Calculations on FrTl₂Cl₃(1 0 0) (space group I4/mmm, No. 139) (9.4 Å film) with DFT (r2SCAN) yield an electron affinity (EA) of 1.6 eV. Calculations on the (010) surface of Ba2BiNbO6 (space group C2/m) (12.0 Å film) with hybrid DFT (HSE06) yield an electron affinity (EA) of 2.2 eV. In the lab, PdSe2 (Pbca) shows an electron affinity of 4.35 eV (nanostructure, 10.5 nm thick nanosheet). Calculations on a 2D slab of 1T-palladium diselenide (space group P3̄m1, No. 164) (1 layer) with r2SCAN+rVV10 yield an electron affinity (EA) of 4.9 eV. Calculations on Cs₂RuO₂Cl₄(1 0 1) (space group I4/mmm, No. 139) (11.6 Å film) with r2SCAN+rVV10 yield an electron affinity (EA) of 4.7 eV. With DFT (LDA), we obtain for AuGaSe₂(1 0 1) (space group P4₂/m, No. 84) (8.8 Å film) an electron affinity (EA) of 4.1 eV. Calculations on Cd₂HgS₂Se(1 0 0) (space group Cmc2₁, No. 36) (12.6 Å film) with DFT (r2SCAN) yield an electron affinity (EA) of 4.5 eV. With HISS, we obtain for BeZn₃Te₄(1 0 0) (space group I4̄2m, No. 121) (6.0 Å film) an electron affinity (EA) of 4.5 eV. With DFT-PBEsol, we obtain for RbMnVCl₆(112̄0) (space group P312, No. 149) (9.5 Å film) (remark: doubtful: the cells may differ in a second way, such as a distortion that only some of them made, so their differences needn't come from the stated change) an electron affinity (EA) of 5.4 eV.